Calculated properties

HISS predicts that a nanosheet of AlGeTe3 (P-31m) (1L) has a VBM depth below vacuum of 5.94 eV.

r2SCAN+rVV10 gives a (11-20) slab of InMnVF6 (P312) (t_film = 8.2 Å) a VBM depth below vacuum of 5.26 eV.